| Compound | Symmetry | Case | Functional | Computed energy band gap [eV] | observed |
|---|---|---|---|---|---|
| TiAg2BaSe4 | I222, no. 23 | (001) facet, 12.6-Å-thick slab | PBEsol | 0.71 | - |
| NiPt2Co | Pmmm, no. 47 | (110) facet, 8.6-Å-thick slab | PBE | 0.00 | - |
| Si2GeSn | P3m1 | - | r2SCAN | 0.00 | - |
| khatyrkite (CuAl2) | - | - | optB88-vdW | 0.00 | band gap = 0 eV (CuAl2 type, a metal, no gap) |
| ordered Ge0.875Si0.125 | C2/m, no. 12 | (110) facet, H-passivated thin film, t = 13.0 Å | HSE06@PBE | 1.14 | - |
| ZrO2 | P42/nmc | (100) surface, 9.1 Å film | HSE06 | 4.33 | bulk ZrO2 (tetragonal, P42/nmc): band gap = 5.8 eV |
| cadmium diiodide | R3m, no. 160 | freestanding sheet, number of layers: 3 | HSE06+D3(BJ) | 3.26 | bulk CdI2 (phase not stated): band gap = 3.5 eV |
| SnHfO4 | P2_1/c, no. 14 | (001) facet, 5.4-Å-thick slab | PBE0@PBE | 4.79 | - |